Calculated properties

r²SCAN+rVV10//rev-vdW-DF2 predicts that the reaction Al(dmap)(CH3)* → Al(dmap)* + CH3* on Al-terminated NiAl(100) (dmap: 1-dimethylamino-2-propoxide) (remark: the same calculation in rev-vdW-DF2 missed its lab check; no saddle was found on the path) has a maximum energy along the proposed reaction path, relative to the adsorbed reactant of 0.07 eV.
optB88-vdW//rev-vdW-DF2 predicts that the reaction Si2H6* → 2 SiH3* on Si-terminated CoSi2(111) precovered with 9.9 Cl per nm² (1.12 nm² cell) (remark: the same calculation in rev-vdW-DF2 missed its lab check on clean surfaces' barriers; the surface itself rearranges; the layer has a lower arrangement that the search missed; the layer rearranges into a higher form than its reference, and a lower one may exist; may include a further rebuilding of the surface; no saddle, and the path may rise further) has a maximum energy along the proposed reaction path, relative to the adsorbed reactant of 4.21 eV.
RPBE//rev-vdW-DF2 gives SiH(CH3)3* decomposition to Si(CH3)3* and H* on the (0001) face of ruthenium carrying 2.5 acetylacetonate groups per square nanometer (1.59 nm² cell, acac: acetylacetonate) (remark: the barrier may be far too high, as the top wasn't joined to the reactant; no saddle, as the path falls straight to the products) a maximum energy along the proposed reaction path, relative to the adsorbed reactant of 1.18 eV.
RPBE//rev-vdW-DF2 predicts that the reaction AlHI* → AlI* + H* on Al-terminated γ-TiAl(110) (remark: no saddle, as the path falls straight to the products) has a maximum energy along the proposed reaction path, relative to the adsorbed reactant of 0.24 eV.